Sr5Ta4O15 (P-3c1) (at 600 K) was studied in r2SCAN, where its lattice thermal conductivity along the a axis equals 2.0 W/mK, its κ_lat (b axis) equals 2.0 W/mK and its c-axis lattice thermal conductivity equals 1.7 W/mK.
Within r2SCAN, Ba3 O6 Sc2 (I4/mmm) is found to have a Froehlich coupling parameter of the electron polaron of 3.96, an electron polaron binding energy of 231 meV, an αh of 4.29, a hole polaron stabilization energy of 254 meV and a mean polar LO phonon energy of 57 meV.
Within r2SCAN+U, Co1 F6 Sn1 (R3̄) (300 K) is found to have a third-order force as a percentage of the second-order force for classical thermal displacements of 19, a 4ph percentage of the scattering rate of heat-carrying modes of 14 and a percentage of lattice thermal conductivity from wave-like tunnelling of 6.
Cr1 O6 Se2 (P2₁/c) was studied in HSE06, where its high-frequency dielectric constant equals 4.31, its RI equals 2.08, its double refraction equals 0.195, its normal-incidence reflectance below the band gap equals 0.122 and its high-frequency polarizability α∞ equals 16.2 Å³ per formula unit.